Computed values

ordered YSc0.75In0.25N2 (space group #160), neutral Cu interstitial, simulation box of 48 atoms
functional: HSE06
theoretical widest gap near the Fermi level: 1.231 eV
theoretical gap between filled and empty levels: 0.000 eV